{"compound": "aqueous cleavage of the Ge-O bond of Ge(GeH3)3-OGeH3 (a cluster model of germanium's native oxide) by F⁻", "system": "3 additional explicit H₂O, etchant at 1 mol L⁻¹, associative reaction path", "method": "ωB97M-V/SMD//B3LYP-D4", "remark": "this method missed its lab check; rough, as its top isn't a saddle", "Δ‡G at 25 °C (greatest increase from the reactants or any preceding local minimum) [kJ mol⁻¹]": 84.2, "log10 k (Eyring, per bond, k in s⁻¹, 25 °C, 1 M etchant)": -2.0, "dilute-limit log k at 25 °C (k = second-order Eyring rate constant per bond in M⁻¹ s⁻¹)": -2.0}
{"compound": "Si–Si bond scission in SiHF2-SiH3 (Si cluster model) by aqueous F⁻ in the presence of NH4⁺", "system": "extra explicit H2O: 3, etchant: 1 mol/L, preassociated, mechanism: associative", "method": "ωB97M-V/C-PCM//B3LYP-D4", "remark": "this method missed its lab check", "activation free energy at 25 °C (largest rise from the reactants or any earlier minimum, on or off the pathway) [kJ mol⁻¹]": 76.4, "lg(k/s⁻¹) per bond from Eyring theory at 25 °C and c(preassociated etchant) = 1 mol/L": -0.6}
{"compound": "aqueous cleavage of the Ge-H bond of GeH2(GeH3)-H (a cluster model of germanium) by HF with H3O⁺", "system": "3 extra explicit H2O, [preassociated etchant] = 1 M, direct route, no adduct", "method": "ωB97M-V/SMD//B3LYP-D4", "remark": "this method missed its lab check; ωB97M-V's barriers for Ge and SiGe are far above those from measured etch rates", "Δ‡G at 25 °C (greatest increase from the reactants or any preceding local minimum) [kJ mol⁻¹]": 134.5, "lg(k/s⁻¹) per bond from Eyring theory at 25 °C and c(preassociated etchant) = 1 mol/L": -10.8}
{"compound": "cleavage of the Si–N bond in the silicon nitride model cluster Si(NH2)(OH)2-N(SiH3)2 by aqueous OH⁻ in the presence of N(CH3)4⁺", "system": "extra explicit H2O: 3, etchant: 1 mol/L, preassociated, mechanism: associative", "method": "PBE0-D3(BJ)/SMD//B3LYP-D4", "remark": "this method missed its lab check; ωB97M-V's Si-N barriers are far below those from measured etch rates", "Δ‡G at 25 °C (greatest increase from the reactants or any preceding local minimum) [kJ mol⁻¹]": 65.5, "lg(k/s⁻¹) per bond from Eyring theory at 25 °C and c(preassociated etchant) = 1 mol/L": 1.3}
{"compound": "cleavage of the Si–C bond in Si(OSiH3)(OH)2-CH3, a molecular model of low-k organosilicate glass, by aqueous H3PO4", "system": "3 additional explicit waters, 1 M etchant, alternative (not the lowest) path, dissociative mechanism", "method": "ωB97M-V/SMD//B3LYP-D4", "remark": "this method missed its lab check; rough, as a constrained structure stands in for a saddle", "Δ‡G at 25 °C (greatest increase from the reactants or any preceding local minimum) [kJ mol⁻¹]": 184.2}
{"compound": "H3PO4-induced cleavage of the Sn-O bond in the Sn(OH)3-OZn(OH)(H2O)2 cluster model of an In, Ga, Zn or Sn oxide (e.g. IGZO or ITO), in aqueous solution", "system": "3 added explicit waters, c(etchant) = 1 mol/L, via initial addition of the new group to the metal", "method": "ωB97M-V/C-PCM//B3LYP-D4", "remark": "this method missed its lab check; the metal has fewer neighbors than in many solids, so may react far more easily than its film; the metal may hold too few waters; ωB97M-V's barriers on metals are below measured ones; forms with a further bridge, which can be much lower, were left out", "Δ‡G at 25 °C (greatest increase from the reactants or any preceding local minimum) [kJ mol⁻¹]": 47.1, "log10 k (Eyring, per bond, k in s⁻¹, 25 °C, 1 M etchant)": 4.5}
{"compound": "the aqueous oxidation of the Si-H bond of SiH2(GeH3)-H (a cluster model of SiGe) by H2O2 with F⁻", "system": "3 further explicit waters, etchant at 1 mol/L, its parts already together, multistep oxidation", "method": "r2SCAN-D4/SMD//B3LYP-D4", "remark": "this method missed its lab check", "Δ‡G at 25 °C (greatest increase from the reactants or any preceding local minimum) [kJ mol⁻¹]": 77.9, "lg(k/s⁻¹) per bond from Eyring theory at 25 °C and c(preassociated etchant) = 1 mol/L": -0.9}
{"compound": "aqueous cleavage of the Si-O bond of Si(CH=CH2)(CH3)2-OSiH3 (a cluster model of a silylated oxide or low-k film) by water (helped by H3PO4)", "system": "3 additional explicit H₂O, etchant at 1 mol L⁻¹, associative reaction path", "method": "r2SCAN-D4/SMD//B3LYP-D4", "remark": "this method missed its lab check", "Δ‡G at 25 °C (greatest increase from the reactants or any preceding local minimum) [kJ mol⁻¹]": 105.6, "log10 k (Eyring, per bond, k in s⁻¹, 25 °C, 1 M etchant)": -5.7}